Simulation summary

At the r2SCAN+rVV10 level, the reaction Zn(CH3)2(g) → ZnCH3* + CH3* (dissociative adsorption; ZnCH3 goes to the P atom and CH3 to the In atom) at the two atoms of one dimer (bare In and bare P) on clean InP(001) with the (2×4) mixed-dimer reconstruction (2.77 nm² simulation cell) shows a zero-point vibrational contribution to ΔE_ads in the pre-reaction state of 0.02 eV and a ZPE contribution to the overall reaction energy, from the separated reactants to the product of 0.03 eV.
According to r2SCAN+rVV10, the reaction N-H* + Hf(NMe2)4 → N-Hf(NMe2)3* + HNMe2 (first ligand exchange) on TiN(111), with a full layer of NH in the places of the next N (0.93 nm² simulation cell) has a zero-point vibrational contribution to ΔE_ads in the pre-reaction state of 0.00 eV and a zero-point energy correction to the reaction energy from the separated reactants to the separated products of 0.06 eV.
According to r2SCAN+rVV10, the etch step (*N)SiF3 + H(g) → *N• + SiHF3(g) (H• breaking the last Si-N back bond, from the Si side; once the site has reacted with 2 HF) on amorphous Si3N4 surface bearing 4.3 fluorine atoms and 4.3 NH groups per square nanometer (at a site with one Si that starts bonded to F at 1.57, F at 1.58, F at 1.58 and N at 1.67 Å, whose 1.67 Å bond breaks, 1.16 nm² cell) (remark: one patch of a glass that a learned potential made; one site of one small amorphous model; the surface is metastable, as it has a lower form) has a vibrational zero-point correction to ΔE_ads of the unreacted molecule of 0.02 eV.
According to r2SCAN+rVV10, the reaction O-H* + TiCl4 → O-TiCl3* + HCl (first ligand exchange) on β-Ga2O3(010), hydroxylated, terminal OH 5.8 nm⁻², bridging OH 5.8 nm⁻² (1.37 nm² simulation cell) has a zero-point vibrational contribution to ΔE_ads in the pre-reaction state of 0.02 eV.
According to r2SCAN+rVV10, the reaction O-HfCl3* + H2O → O-HfCl2(OH)* + HCl (co-reactant's ligand exchange; following O-H* + HfCl4 → O-HfCl3* + HCl; the grafted Hf is bonded to two O and one OH of the surface) on hydroxylated (001) surface of monoclinic ZrO2, bearing 7.5 bridging OH groups per square nanometre (1.07 nm² simulation cell) has a zero-point vibrational contribution to ΔE_ads in the pre-reaction state of 0.12 eV.
According to r2SCAN+rVV10, the etch step HF(g) → F (on 1 Al) + H (on 1 O) (HF splitting its H-F bond, starting over Al and O) on pristine amorphous Al2O3 surface (in-plane supercell area: 1.11 nm2) (remark: one patch of a glass that a learned potential made) has a change in zero-point energy on adsorption, before reaction of 0.07 eV and a ZPE(product) − ZPE(separated reactants) of 0.11 eV.
According to r2SCAN+rVV10, the reaction B2H6(g) → BH3* + BH3(g) (dissociative adsorption) at two bonded surface atoms (bare Si and bare Si) on otherwise H-covered Si(110) (1.25 nm² cell) has a zero-point vibrational contribution to ΔE_ads in the pre-reaction state of 0.03 eV and a zero-point energy correction to the reaction energy from the separated reactants to the separated products of -0.18 eV.
According to r2SCAN+rVV10, the reaction HCl(g) → Cl* + H* (dissociative adsorption; Cl goes to the Ga adatom and H to the Ga rest atom) at an adatom and the nearest rest atom (bare Ga and bare Ga) on 2×2 Ga adatom structure of clean GaN(0001) (1.05 nm² simulation cell) has a zero-point vibrational contribution to ΔE_ads in the pre-reaction state of 0.03 eV and a ZPE contribution to the overall reaction energy, from the separated reactants to the product of 0.05 eV.
At the r2SCAN+rVV10 level, the reaction SnCl4(g) + H* → SnCl3* + HCl(g) (exchange with a surface group; the two bonds swap partners) at a surface Ge atom next to Ge on H-terminated Si(001)-(2×1) (2.36 nm² simulation cell) shows a zero-point vibrational contribution to ΔE_ads in the pre-reaction state of 0.01 eV.
According to r2SCAN+rVV10, the reaction Hf(NMe2)4 → Hf(NMe2)3* + NMe2* (dissociative adsorption) on uncovered Mo(110) surface (1.12 nm² simulation cell) has a zero-point vibrational contribution to ΔE_ads in the pre-reaction state of -0.01 eV and a ZPE contribution to the overall reaction energy, from the separated reactants to the product of -0.02 eV.
According to r2SCAN+rVV10, the ligand transfer F* + Hacac → acac* + HF, which hands acac to a top Hf atom (originally bonded to 5 F and 3 O) on fluorinated monoclinic HfO2(-111), with 18.3 F per nm² (1.31 nm² cell) (remark: the starting site has a lower form; the surface is metastable, as it has a lower form) has a change in zero-point energy on adsorption, before reaction of 0.08 eV and a zero-point energy correction to the reaction energy, from separated reactants to separated products of -0.05 eV.
At the r2SCAN+rVV10 level, the reaction O-SiH2I* + H2O → O-SiH2(OH)* + HI (co-reactant's ligand exchange; following O-H* + SiH2I2 → O-SiH2I* + HI; the grafted Si is bonded to one O of the surface) on α-cristobalite SiO2(101) surface with a single-silanol density of 4.9 nm⁻² (1.63 nm² simulation cell) shows a zero-point vibrational contribution to ΔE_ads in the pre-reaction state of 0.12 eV and a zero-point energy correction to the reaction energy from the separated reactants to the separated products of -0.03 eV.